Calculated properties

* ScAlO3 perovskite in Pnma: r²SCAN bandgap pressure coefficient α_P 7.5 meV/GPa, calculated slope of E_g versus the natural logarithm of volume -1.69 eV, calculated rate of change of the minimum vertical gap with the natural logarithm of volume -3.36 eV, inverse volume compressibility 226 GPa [lab value: bulk modulus = 218 GPa (GdFeO3-type perovskite, isothermal, from high-pressure compression)]
* double perovskite Ba2LuTaO6: r²SCAN inverse volume compressibility 157 GPa
* PbNi(SO4)2 in No. 12: r2SCAN+U shifted to the HSE06 gap photon energy hν at the 1 per micron onset of direct absorption 5.72 eV, calculated absorption onset energy minus bandgap 0.16 eV, photon energy hν at the 10 per micron onset of direct absorption 6.33 eV, 589 nm absorption coefficient due to k-conserving transitions 0.00 per μm, theoretical maximum power conversion efficiency of a 0.5 μm thick solar cell from direct absorption 0.0 %
* AcSiBr in No. 166: r2SCAN+rVV10 formation energy -1.41 eV atom⁻¹